(101)-oriented Ca2MnO4 surface in I4_1/acd, tetragonal, top layer O, then CaO and Mn, from the bulk band edges by r2SCAN+U -> E_vac − E_VBM 6.03 eV
RhSeI in P2_1/m, monoclinic by r2SCAN+rVV10 -> theoretical Eg (monolayer) 1.23 eV, theoretical monolayer direct band gap 1.34 eV, theoretical monolayer bandgap with SOC 1.17 eV
rutile GeO2 in P4_2/mnm, tetragonal, vacancy–H complex (Vac_Ge–H_i) by DFT-HSE06 (remark: v_Ge–H_i can rearrange into a lower defect; v_Ge can rearrange into a lower defect) -> association energy ((Vac_Ge-H_i)′′ from Vac_Ge′′′ + H_i^•, energy released on pairing) 3.14 eV
monoclinic HfO2 in P2_1/c, monoclinic, In–S complex (InHf–SO) by DFT-HSE06 (remark: a level of In_Hf–S_O may be missing) -> net spin magnetic moment ms at defect charge +3 0 μ_B, net spin magnetic moment ms at defect charge +1 0 μ_B, net spin magnetic moment ms at defect charge -1 0 μ_B